First-principles data

Crystal & Symmetry & Case & Functional & Remark & CQ(⁴⁵Sc) [MHz] \\
\hline
monoclinic HfO2 & P21/c & Sc on Hf's site next to Sn on Hf's site, charge 0, spin 1/2, about C1 symmetry, nucleus: Sc with 7 O at 2.05 to 2.34 Å, part of the defect, 2.19 Å from the atom with the most spin & DD-PBE0 on HSE06 geometries & not checked against measurements & -16.7 \\